{"compound": "Na(O2)2", "space_group": "C2/m, No. 12", "method": "r²SCAN", "mean atomic volume [A^3/atom]": 12.9}
{"compound": "Li2Sr2W3O12", "space_group": "R32, No. 155", "method": "HSE", "ΔHf [eV atom⁻¹]": -2.41}
{"compound": "Th2N2Se", "space_group": "P-3m1, No. 164", "method": "HSE", "ΔHf [eV atom⁻¹]": -2.10}
{"compound": "MnV4N5", "space_group": "Cmcm, No. 63", "method": "r²SCAN", "largest atomic magnetic moment [μB]": 3.15, "saturation magnetization [T]": 0.00, "magnitude of the spin polarization at the Fermi level [%]": 0.0, "energy of the lowest non-ferromagnetic order relative to the ferromagnetic state [meV per magnetic atom]": -107}
{"compound": "Mn3Zn2Al", "space_group": "P-3m1", "method": "r²SCAN", "mean atomic volume [A^3/atom]": 14.1}
{"compound": "FeSbS3", "space_group": "Pm, No. 6", "method": "r²SCAN+rVV10", "computed Eg^dir [eV]": 0.80}
{"compound": "Cs2KYBr6", "space_group": "P21/c, No. 14", "method": "r²SCAN+rVV10", "net spin moment [Bohr magnetons per atom]": 0.00}
{"compound": "CaCu5-type ThIr5", "system": "compare: mixture", "method": "RPBE against the same mixture", "E_RPBE(compound) − E_RPBE(competing-phase mixture) [meV per atom]": 25}